Computed values

crystal	system	theory	remark	share of O in the valence band edge	share of Ti in the conduction band edge	share of O in the conduction band edge
rutile TiO₂ with 4 Ti replaced by P, plus 1 Ti vacancy, per 16 formula units	relaxed to zero stress, lowest-energy configuration sampled, SG P1	r²SCAN+rVV10	not checked against measurements; the rutile cell can't hold a distortion that may lower it	0.97	0.94	0.06